| Formula | Case | Theory | Remark | out-of-plane IR intensity per cell [km/mol] |
|---|---|---|---|---|
| amorphous InGaZnO4 with 6.9 OH/nm² | band of the skeletal bend at OH bonded to Ga and In (mixed with the skeletal bend at C bonded to three C and N; In-O stretch of OH bonded to Ga and In; one mode per cell) at the reacting site before the step O-H* + O-SiH2(NHtBu)* → (O)2SiH2* + tBuNH2 (earlier: SiH2(NHtBu)2 binds at O-H and loses NHtBu as tBuNH2), simulation cell of 1.2 nm² | rev-vdW-DF2 | not checked against measurements; one small patch, and a learned potential made the glass; less sure, as it couples to atoms that were held | 0.0 |
| hydroxylated α-cristobalite SiO2(101) (single silanols, 4.9 OH/nm²) | band of the antisymmetric Hf-Cl stretch of Cl bonded to Hf (one mode per cell) at the reacting site before the step O-HfCl3* + H2Se → O-HfCl2(SeH)* + HCl (earlier: HfCl4 binds at O-H and loses Cl as HCl), simulation cell of 1.6 nm² | rev-vdW-DF2 | not checked against measurements; less sure, as it couples to atoms that were held | 4.5 |